formula; space group; theory; result
BaBeH2F2; Pnma; HSE; theoretical band gap 5.45 eV
LiReO2F4; P-421m; r²SCAN+rVV10; net magnetic moment 0.00 μB per atom
Ta₈Si₃B₁₂; P-62m, hexagonal; r²SCAN; theoretical band gap 0.00 eV
Cu₁₀Al₁₁SiO₂₃(OH); Pm, monoclinic; r²SCAN+U+rVV10; "shear modulus 62 GPa; Young's modulus 161 GPa"
Na3LiMg2Zn2F12; I41/acd; r²SCAN+U, scaled to measurement; energy of Mn²⁺'s emission from r2SCAN+U 1.86 eV
ZrOSe; R-3m, rhombohedral; r²SCAN+rVV10; "density 5.73 g/cm³; energy above competing phases 55 meV/atom; cohesive energy 6.47 eV/atom"
bismuth scandium oxide (BiScO₃); C2/c, monoclinic; r²SCAN, of the electrons alone, at long wavelengths; "birefringence 0.107; refractive index 2.295"
IrAsS; Pca2₁, orthorhombic; r²SCAN, without spin-orbit coupling, over all directions; mean electron effective mass 0.68 electron masses